Co4PdNi (space group P3m1), (11-20) surface, 5.1 Å film
functional: GGA-PBEsol
N(E) within ~0.2 eV of E_F: 1.198 states/eV per atom
maximum atom-resolved spin moment: 1.974 μ_B

ErPdAsP (space group P4/nmm), (100) surface, 5.8 Å film
functional: GGA-PBEsol
N(E) within ~0.2 eV of E_F: 1.918 states/eV per atom
spin polarisation near the Fermi level: -73.14 %
maximum atom-resolved spin moment: 2.540 μ_B

Rh2NiSn (space group Fm-3m)
functional: GGA-PBEsol
N(E) within ~0.2 eV of E_F: 1.280 states/eV per atom
Fermi velocity averaged over the Fermi surface: 1.870 10⁵ m/s
spin polarisation near the Fermi level: -69.09 %
maximum atom-resolved spin moment: 0.599 μ_B

(101̄0) C14 TiCr₂ surface (space group P6₃/mmc), 8.4 Å film
functional: r2SCAN+rVV10
N(E) within ~0.2 eV of E_F: 1.103 states/eV per atom